Simulation summary

| Crystal | Symmetry | System | Functional | Remark | Result |
|---|---|---|---|---|---|
| α-cristobalite SiO2(101) with single silanols (one OH per surface Si) at 4.9 per nm² | - | reaction O-H* + SiMe3(NMe2) → O-SiMe2(NMe2)* + CH4 (first ligand exchange), surface supercell of 1.63 nm² | HSE06-D3(BJ)//r2SCAN+rVV10 | not checked against measurements | reactant adsorption energy (negative if bound) -1.01 eV; reaction energy from separated reactants to separated products -1.87 eV; reaction energy ΔE, separated reactants → separated products, at the most favorable site found -2.03 eV; ΔE_rxn from the separated reactants to the adsorbed products, prior to desorption -1.99 eV; desorption energy E_des (gaseous product) 0.12 eV |
| indium arsenide | F-43m, No. 216 | non-dissociated screw dislocation, Burgers vector 1/2⟨110⟩, line along ⟨110⟩, core structure: shuffle set, in the middle of a six-membered ring, dipole array with cores 21 Å apart | DFT-r2SCAN | not checked against measurements | prelogarithmic energy factor 0.249 eV/Å; excess volume per unit length of dislocation line 0.5 Å³/Å |
| isolated Co adatom on one pseudomorphic Co layer grown on Cu(100) | - | - | r2SCAN+rVV10 | this method missed its lab check on metal adatoms; the added element's arrangement is assumed | E_ad, free-atom reference (negative for exothermic adsorption) -4.282 eV |
| Ir adatom on monolayer 1H-MoS2 (free-standing, one S vacancy in the upper face) under 4% biaxial tension | - | relaxed adsorption geometry, approach from above, periodic sheet of 80 atoms | r2SCAN+rVV10 | - | highest occupied eigenvalue aligned to the electrostatic vacuum potential on the atom's side -5.69 eV; absolute LUMO level on the vacuum scale, atom side -5.35 eV |
| [MoO2(C2H3O2)(OH)(H2O)2]⁰(aq) | - | distorted octahedral, singlet, ligand bound by 1 carboxyl O; ligand, in any protonation state: acetate | B3LYP-D4/C-PCM with no outer waters | - | oxygen–hydrogen bond length for the most positive hydrogen 0.972 angstrom; vibrational ZPE 315.5 kJ mol⁻¹; CN_Mo 6 |
| CH2C(O)CHC(CH)O adsorbed on Ru(0001) precovered with 3.9 CO per nm² | - | 1.02 nm² cell | RPBE//rev-vdW-DF2 | the same calculation in rev-vdW-DF2 missed its lab check on clean surfaces | E_form (ref. CH4(g), H2O(g), H2(g)) 7.84 eV; change in adsorbate binding energy from the clean surface (positive = weakened, negative = strengthened) 0.45 eV |
| gaseous BHI⁺ | - | singlet, cation of: hydridoiodoboron | ωB97X-D3(BJ) | - | harmonic vibrational frequency of mode 1 of 4 (ascending order) 686 cm⁻¹; harmonic vibrational frequency of mode 2 of 4 (ascending order) 686 cm⁻¹; harmonic vibrational frequency of mode 3 of 4 (ascending order) 835 cm⁻¹; harmonic vibrational frequency of mode 4 of 4 (ascending order) 2844 cm⁻¹ |
| the gas-phase dissociation IrOCl → IrCl + O | - | - | CCSD(T)//ωB97X-D3(BJ) | not checked against measurements; some of this molecule's thresholds have a large triples correction; spin-contaminated | bond cleavage energy at 0 K 5.50 eV |